Simulation summary

Formula & Symmetry & Case & Functional & Remark & Result \\
\hline
bare Ge(100), with buckled dimers (p(2×2)) & - & C atom (bonded to H and 2 C; one of 4 alike) of intact adsorbed benzene, coverage 0.78 per nm² & r²SCAN ΔSCF on r²SCAN+rVV10 geometries & not checked against measurements & core-level C 1s binding-energy shift (relative to C bonded to H and 2 C in gaseous C6H6) -1.54 eV; initial-state part of the C 1s shift (relative to C bonded to H and 2 C in gaseous C6H6) 0.59 eV; final-state (screening) part of the C 1s shift (relative to C bonded to H and 2 C in gaseous C6H6) -2.13 eV \\
bare, unpassivated amorphous Al$_2$O$_3$ & - & C atom (in C2H5; bonded to 2 H and C, and to Al of the surface) of reacted ZnEt2 (split into C2H5Zn (on O) and C2H5 (on Al)), areal coverage of 0.90 per square nanometer & PBEsol ΔSCF on r²SCAN+rVV10 geometries & its lab check passed, but had no case like this; one small patch, and a learned potential made the glass; other products may be lower & C 1s core-level binding energy (CLBE, from the surface's pre-adsorption vacuum level, aligned to one measured peak) 289.05 eV \\
first intermediate in the aqueous cleavage of the Si-Ge bond of SiF$_3$-Ge(GeH$_3$)$_3$ (a cluster model of SiGe) by water & - & 3 further explicit waters, in pure water, associative path; at this point: adduct & ωB97M-V/SMD//B3LYP-D4 & - & Wiberg bond index of the Si–Ge bond to the leaving group 0.84; IAO-derived charge of the silicon center 1.71 e; IAO charge on the leaving Ge -0.23 e; Wiberg bond order of the new Si–O bond 0.66 \\
tetragonal strontium titanate & - & silver atom occupying a titanium lattice site (Ag$_{\mathrm{Ti}}$), M$_{tot}$ = 2 μ_B at q = -1, M$_{tot}$ = 1 μ_B at q = -2 & DFT (r2SCAN) & depends on the cell's size; may include a distortion of the host itself & ΔQ (-1/-2) 5.09 amu^½ Å; maximum displacement of any atom between the q = -1 and q = -2 geometries 0.31 Å \\
HZO (HfZrO$_4$) & Pc & defect pair of a tantalum atom occupying a hafnium lattice site and an yttrium atom occupying a zirconium lattice site (Ta$_{\mathrm{Hf}}$–Y$_{\mathrm{Zr}}$), polar orthorhombic phase, Hf and Zr in alternate (001) planes, charge -1, spin 1/2, about C1 symmetry, nucleus: O with 1 Ta at 2.09 Å, 2 Zr at 2.13 to 2.25 Å and 1 Hf at 2.28 Å, 2.09 Å from the atom with the most spin & hybrid DFT (HSE06) & - & smallest-magnitude principal value of the ¹⁷O hyperfine tensor -3.16 MHz; ¹⁷O principal hyperfine coupling constant (middle by magnitude) 4.11 MHz; ¹⁷O HFC principal value A$_{ii}$ (greatest in magnitude) 5.71 MHz; core-polarization contribution to the ¹⁷O isotropic hyperfine coupling constant 0.35 MHz \\
InN(0001) with co-adsorbed H on surrounding sites & - & reaction Ga(C2H5)3(g) + NH2* → NH(Ga(C2H5)2)* + C2H6(g) (exchange with a surface group; the two bonds swap partners) at a surface In atom, H on 3 of every 4 surface atoms, including a neighbouring In, 1.30 nm² slab cell & transition-state theory on r²SCAN+rVV10 & not checked against measurements; a higher saddle may lie on the way; a lower path may exist; the saddle covers only a later part of the step; the surface rearranged as it relaxed & log10 of the rate constant in s⁻¹ from the start of the path at 400 °C 0.8; log10 of the rate constant in s⁻¹ from the start of the path at 550 °C 3.0; log10 of the rate constant in s⁻¹ from the start of the path at 700 °C 4.6 \\
pseudomorphic Si$_{0.5}$Ge$_{0.5}$/Si(001) & - & Si atom (bonded to 2 Si at 2.34 to 2.42 Å and 1 Ge at 2.42 Å; 2.0 Å from the defect's centre; 6.4 Å into the Si0.5Ge0.5 from the interface) at a Si vacancy (charge -2; 7.7 Å into the Si0.5Ge0.5 from the interface) in a stack & r²SCAN ΔSCF on HSE06 geometries & atoms' shifts narrowly missed their lab check; one small model of the interface; not converged with the cell's size; the frozen core made Si's shifts 12% too large in test molecules & Si 2p core-level shift relative to the same atom in the defect-free structure -0.95 eV \\
diplatinum silicide (Pt$_2$Si) & I4/mmm & free-standing 0.45 nm diameter [100] nanowire, longitudinal transport at 300 K, one 4-atom Pt$_2$Si$_2$ unit per period & PBEsol on rescaled r²SCAN geometries & not checked against measurements & ballistic conductance 1.47 G₀; G$_{ballistic}$/A 0.732 ×10¹⁵ S/m²; ballistic G/A as a fraction of the bulk value 1.46; conductivity ratio σ/σ$_{bulk}$ assuming equal, constant relaxation times 0.578 \\
silicon carbodiimide nitride (Si$_2$CN$_4$) & Aea2 & interstitial copper (Cu$_{\mathrm{i}}$) & G0W0@r²SCAN + r²SCAN relaxation energies & a lower state may be missing; less sure for a partly filled d or f shell; an unsure finite-size correction; the carriers may be the host's own; a charge may not be stable; the host's gap may be too narrow; not converged with the cell's size; not checked against measurements & (2-/3-) thermodynamic transition level above the valence band edge 5.50 eV \\
partially F-terminated AlN(0001) (three F to every four top Al atoms) & - & C atom (bonded to 3 H and Si, and to Al of the surface; one of 2 alike) of intact adsorbed SiMe3Cl, areal coverage of 1.00 per square nanometer & r²SCAN on r²SCAN+rVV10 geometries & the slab has an unscreened polarization field; at best metastable, as a reacted form is lower; a bond of the surface opens & ground-state partial charge on C from Bader analysis -1.09 e; net Bader charge of the core-ionized carbon atom, core-hole charge included -1.58 e; extra electrons in the adsorbate's Bader volumes with the core hole relative to the ground state (overestimate of charge transfer) 0.16 \\
α-cristobalite SiO2(101) with 4.9 single silanols per nm² & - & reaction O-Ni(C5H5)* + H2S → O-Ni(SH)* + CpH (co-reactant's ligand exchange; following O-H* + NiCp2 → O-Ni(C5H5)* + CpH; the grafted Ni is bonded to one O of the surface), 1.63 nm² cell & transition-state theory on HSE06-D3(BJ)//r²SCAN+rVV10 & r2SCAN+rVV10 missed its lab check on barriers; a spin crossing wasn't calculated; its electronic state is in doubt & log10 of the surface reaction rate constant in s⁻¹, starting from the adsorbed state, at 100 °C -5.5; log10 of the surface reaction rate constant in s⁻¹, starting from the adsorbed state, at 200 °C -1.7; log10 of the surface reaction rate constant in s⁻¹, starting from the adsorbed state, at 300 °C 0.8; log10 of the surface reaction rate constant in s⁻¹, starting from the adsorbed state, at 400 °C 2.5 \\
amorphous indium-gallium oxide (3:1 In:Ga) & - & O atom (bonded to 1 In and 2 Ga at 1.82 to 2.14 Å), non-defective cell, melt-quench realization 7 & DFT (r2SCAN) & such values missed their lab check; a learned potential made the glass & ¹⁷O quadrupole coupling constant (C_Q) 4.79 MHz; η$_Q$ 0.68 \\
clean strained Ge(001)-(2×1), ε$_∥$ = −3.0% & - & neutral Sb atom on Ge's site, 1.20 nm² supercell & HSE06-D3(BJ)//r²SCAN+rVV10 & r2SCAN+rVV10 missed its lab check; includes a rearrangement of the surface; the reference has a trapped carrier, so it depends on that one's depth & layer-9-to-top-layer segregation energy, negative values favour segregation -1.51 eV \\
pristine β-Ga$_2$O$_3$(010) & - & surface Ga atom (bonded to 5 O; 1.7 Å below the adsorbate-free surface's top heavy atom) beside reacted AlEt3 (split into C4H10Al (on Ga and O) and C2H5 (on Ga)), areal coverage of 0.73 per square nanometer & r²SCAN+rVV10 & the surface is metastable, as it has a lower form; other products may be lower & distance from Ga to its nearest bonded O neighbour 1.83 Å; maximum Ga–O bond length 2.12 Å \\
monoclinic zirconia & P2$_1$/c & lanthanum atom occupying a zirconium lattice site (La$_{\mathrm{Zr}}$), M$_{tot}$ = 3 μ_B at q = +2, M$_{tot}$ = 2 μ_B at q = +1 & DD-r²SCAN + one-dimensional multiphonon theory with HSE06 coupling & the same atoms are lower as another defect; the host also self-traps holes; from an extrapolated curve; such values missed their lab check badly, and real capture can be far faster & hole-capture cross section of the +1 charge state at 300 K, direct multiphonon process 1.2e-16 cm² \\
the aqueous equilibrium [Fe(NH2OH)(H2O)5]²⁺ + NH2OH ⇌ [Fe(NH2OH)2(H2O)4]²⁺ + H2O & - & ligand, in any protonation state: hydroxylamine & ωB97M-V/C-PCM//B3LYP-D4 with no outer waters & the same calculation in ωB97M-V/SMD missed its lab check & base-10 logarithm of the binding constant K at 25 °C 2.6 \\